DFT results

formula & functional & result \\
\hline
P4$_2$/mnm CoF$_2$(101) grown on P$\bar{3}$m1 Mg$_3$Sb$_2$(01$\bar{1}$1), coincidence cell 4 & r2SCAN+rVV10 & work of separation 1.49 J/m2; shortest nearest-neighbor distance across the interface 1.94 Å; interfacial dipole -0.606 eV \\
I4/mmm NbGa$_3$(001) grown on P6$_3$/mmc Ta$_2$GaC(0001) & r2SCAN+rVV10 & work of separation 4.64 J/m2; shortest nearest-neighbor distance across the interface 2.62 Å; work function of NbGa$_3$ minus that of Ta$_2$GaC -0.668 eV \\
I4/mcm Ta$_2$Ni(211) grown on I4/mcm Ta$_2$Si(211), coincidence cell 3 & r2SCAN+rVV10 & work of separation 6.17 J/m2; shortest nearest-neighbor distance across the interface 2.43 Å; work function of Ta$_2$Ni minus that of Ta$_2$Si 0.117 eV \\
P6$_3$/mmc Na$_3$As(10$\bar{1}$1)/Fm$\bar{3}$m RbI(100) interface & r2SCAN+rVV10 with HSE06 band edges & valence band discontinuity ΔE$_v$ (positive if higher in Na$_3$As) 3.02 eV; conduction band discontinuity ΔE$_c$ (positive if higher in Na$_3$As) -0.869 eV \\